{"compound": "short-circuited TiN(111)/Hf0.5Zr0.5O2(001)/TiN(111) capacitor with a polar Pca2_1 film and N-terminated electrodes", "system": "t = 10 cation planes, cation-ordered alloy, rock-salt TiN strained to lattice-match the film, sharp single-domain model, P measured from the cubic fluorite phase, layers counted from the interface P points away from", "method": "r2SCAN+rVV10", "remark": "not checked against measurements; an electrode reconstructed", "out-of-plane polar cation-anion offset in cation plane 2 [Å]": 0.34, "out-of-plane polar cation-anion offset in cation plane 3 [Å]": 0.34, "out-of-plane polar cation-anion offset in cation plane 4 [Å]": 0.35, "out-of-plane polar cation-anion offset in cation plane 5 [Å]": 0.35, "out-of-plane polar cation-anion offset in cation plane 6 [Å]": 0.35, "out-of-plane polar cation-anion offset in cation plane 7 [Å]": 0.35}
{"compound": "otherwise clean (110)-oriented InSb surface", "system": "reaction PH3(g) + CH3* → PH2* + CH4(g) (exchange with a surface group; the molecule's H atom bonds to the surface group's C atom, and the rest of the molecule stays on the surface) at a surface In atom, with an H-terminated Sb neighbour, 1.80 nm² supercell", "method": "ωB97M-V//r2SCAN+rVV10", "remark": "not checked against measurements", "adsorption energy before reaction (negative if bound) [eV]": -0.70, "reaction energy (from the separated reactants to the separated products) [eV]": -0.58, "reaction energy (from the separated reactants to the adsorbed products, before desorption) [eV]": -0.86, "desorption energy of the gaseous product [eV]": 0.28}
{"compound": "hexagonal La2O3", "space_group": "#164", "system": "tin dopant on a lanthanum site, charge 0, spin 1/2, about C3v symmetry, nucleus: La with 7 O at 2.40 to 2.74 Å, 5.63 Å from the atom with the most spin, mean of 3 alike", "method": "r2SCAN on HSE06 geometries", "remark": "this charge is never the stable one; the isotropic part lacks core polarization", "isotropic ¹³⁹La hyperfine coupling a [MHz]": 16.9, "axial ¹³⁹La hyperfine coupling b (A∥ = a + 2b) [MHz]": 1.75}
{"compound": "fluorinated bixbyite Y2O3(111) with 3.1 F/nm²", "system": "ligand transfer F* + Al(CH3)3 → CH3* + AlF(CH3)2, which hands CH3 to a top Y atom (originally bonded to 3 O and 3 F), lateral cell area of 1.94 nm²", "method": "ωB97M-V//r2SCAN+rVV10", "remark": "not checked against measurements", "reaction energy (from the separated reactants to the separated products) [eV]": 0.86, "reaction energy (from the separated reactants to the adsorbed products, before desorption) [eV]": -2.05, "desorption energy of the gaseous product [eV]": 2.92}